Calculated properties

Mo3 Zr1 (Fm3̄m, cubic) / r2SCAN meta-GGA / atomic volume 16.8 Å³/atom